First-principles data

WC [P-6m2], added Sb atom, on a C site, having kicked out the C atom by r2SCAN => Sb Bader charge -0.14 e, Sb magnetic moment 0 μ_B, trace of the relaxation volume tensor 26.8 Å3, minimum Sb-W distance 2.44 angstrom, minimum Sb-C distance 2.81 angstrom
splitting of Pt(CH2CHCH2)(CH2CHCH)* into co-products Pt(CH2CHCH2)* and CH2CHCH* on the (111) face of platinum by r2SCAN+rVV10//rev-vdW-DF2 (remark: the same calculation in rev-vdW-DF2 missed its lab check) => intrinsic activation energy of the surface step, from the adsorbed reactant 0.37 eV
a shorted capacitor of wurtzite Al0.67Sc0.33N (0001) between Ti-ended TiN(111) electrodes, 8 cation planes thick, ordered alloy with zigzag chains of the rarer cation, rock-salt TiN strained to fit the film, abrupt single-domain model, with Al in place of all the outermost cations at its top interface, at the top electrode by LDA on r2SCAN+rVV10 geometries (remark: the same calculation in r2SCAN+rVV10 missed its lab check; the electrode is strained by up to 5.6%; includes any change in the interface's bonding) => switching-induced shift of the electron injection barrier (P away from minus toward the electrode) -0.87 eV
am-Ga2O3, Ga atom (bonded to 4 O; to 5 O without the defect; 3.47 Å from the defect) at an O vacancy (charge 0; the missing O was bonded to 3 Ga; nearest metals Ga at 1.6 Å, Ga at 1.7 Å, Ga at 1.8 Å, Ga at 3.2 Å and Ga at 3.4 Å) by HSE06 on r2SCAN geometries (remark: such values missed their lab check; a learned potential made the glass) => ⁷¹Ga quadrupolar coupling constant C_Q 27.4 MHz
amorphous organosilicate dielectric (SiCOH) averaging 0.33 methyl groups per silicon atom (simulated as Si30C10O55H30), reaction Si-O + CH3OH → Si-OCH3 + H-O of one molecule with one Si-O bond, averaged over 3 representative bonds by rev-vdW-DF2 on r2SCAN+rVV10 geometries (remark: the same calculation in r2SCAN+rVV10 missed its lab check on reaction energies; the glass is a bond-switching model) => ΔEr with respect to the isolated gas molecule and the empty glass host (exothermic if < 0) 0.37 eV
Ge(100)-p(2×2) (clean, buckled dimers), Si atom (bonded to 3 H and N) of intact adsorbed SiH3(NiPr2), adsorbate coverage of 0.78 per nm² by HSE06 ΔSCF on r2SCAN+rVV10 geometries (remark: not checked against measurements) => Si 2p3/2 binding energy shift relative to Si bonded to 3 H and N in gas-phase SiH3(NiPr2) -0.35 eV
amorphous In-Ga-Zn oxide (In:Ga:Zn = 1:1:2), In atom (bonded to 5 O; 3.64 Å from the defect) at interstitial H (charge -1; as H on metal; nearest metals Ga at 1.7 Å, In at 1.9 Å, Zn at 2.8 Å, Zn at 2.9 Å and Zn at 3.2 Å) by r2SCAN (remark: such values missed their lab check, which had only other elements; a learned potential made the glass; usually not the lowest form at this charge) => quadrupole coupling constant C_Q of ¹¹⁵In 261 MHz, η (EFG) 0.07
cubic ZnS, Na at an interstitial site (Na_i), most stable configuration on the diffusion path by PBEsol (remark: not checked against measurements) => elastic dipole P at charge +1, Fermi level at the valence band maximum, with Pij = P δij (positive for expansion of the host) 8.2 eV
SiH3Cl adsorbed on Si-terminated PtSi(011) (axes b < a < c) precovered with 17.7 Pt per nm², periodic surface cell of 1.58 square nanometres by rev-vdW-DF2 (remark: an adsorbed state may be short-lived; it may split as it lands) => shortest H–Pt bond length between adsorbate and surface 1.98 angstrom, d_max(Si-H) within the adsorbate 1.53 angstrom, length of the Si–Cl bond in the adsorbed state 2.08 angstrom
amorphous In-Ga-Zn oxide (In:Ga:Zn = 5:1:6), O atom (bonded to 3 In and 1 Zn; 2.71 Å from the defect) at interstitial H (charge -1; as H on metal; nearest metals Zn at 1.6 Å, In at 2.0 Å, In at 3.3 Å, In at 3.3 Å and Zn at 3.4 Å) by r2SCAN (remark: such values missed their lab check; a learned potential made the glass; usually not the lowest form at this charge) => C_Q(¹⁷O) 2.17 MHz, η (EFG) 0.89
AlFI3(ads) → AlI3(ads) + F(ads) on Al-terminated D023-ZrAl3(110) by harmonic transition-state theory on r2SCAN+rVV10//rev-vdW-DF2 (remark: the same calculation in rev-vdW-DF2 missed its lab check on barriers; DFT didn't follow the whole path) => lg(k_fwd/s⁻¹) at 200 °C 4.2, lg(k_fwd/s⁻¹) at 300 °C 5.7, lg(k_fwd/s⁻¹) at 400 °C 6.8, log10 of the backward rate constant in site⁻¹ s⁻¹ at 300 °C and unit coverages -0.8
β-Si3N4(10-10) with NH2 and NH coverages of 4.5 and 4.5 nm⁻², band of the free N-H stretch of hydrogen-bonded NH2 bonded to Hf and Si (one mode per cell) at the reacting site after the step N-H* + Hf(NMe2)4 → N-Hf(NMe2)3* + HNMe2, slab model with a cell area of 1.3 nm² by r2SCAN+rVV10 (remark: such values missed their lab check in r2SCAN+rVV10; the product may have lower forms) => harmonic vibrational frequency 3456 cm-1, harmonic band position after H → D exchange 2528 cm-1